rh-indium oxide, (0001) slab, film 9.7 angstroms in thickness by HSE06@PBE => computed VBM–CBM gap 2.81 eV [experimental value: bulk In2O3 (corundum type, R-3c): band gap 3.0 eV (approximate)]
TiFeSb (space group F-43m) by WC => average DOS within approximately ±0.4 eV of the Fermi level 0.950 states/eV per atom, spin polarization near the Fermi level -58.09 %, largest single-site spin moment (m_max) 1.198 μB
GeSn2N4 (space group P21/m) by HSE => computed Eg^dir 1.873 eV
Ca2Zn2S3Se (space group P3m1), (11-20) surface, 4.2 Å film by LDA => valence band maximum below the vacuum level 5.82 eV
GeAlAsSe (space group P4/mmm), (110) surface, 5.5 Å film by optB88-vdW => average DOS within approximately ±0.2 eV of the Fermi level 0.218 states/eV per atom
Ni2AuAg (space group C2/m), (010) slab, film 8.3 angstroms in thickness by LDA => E_vac − EF 4.70 eV
Sn2SiGeO8 (space group Pmmm) by GGA-PBEsol => K0 216 GPa
W2MoSi6 (space group Fmmm), Zr substituting for W, 1 in 6 by GGA-PBE => substitution energy E_sub 0.30 eV
bct indium by GGA-PBE => average DOS within approximately ±0.4 eV of the Fermi level 0.417 states/eV per atom
Zn2TeS (space group P-4m2) by HSE => computed VBM–CBM gap 1.72 eV [experimental value: ZnS0.5Te0.5 (alloy): band gap 2.36 eV]
Sn2WCrS8 (space group Pmm2), atomically thin sheet, 2L by r²SCAN (remark: doubtful) => E_vac − EF 3.91 eV
CoRh2Al3 (space group P-3m1) by GGA-PBE => G_Hill 100.9 GPa, Young's modulus (Voigt–Reuss–Hill average) 257.1 GPa, highest Γ-point phonon frequency of the simulation cell 335.8 cm^-1, direction-averaged ωp 4.463 eV, in-plane Drude plasma frequency 4.472 eV, intraband plasma frequency ωp (E ∥ c) 4.444 eV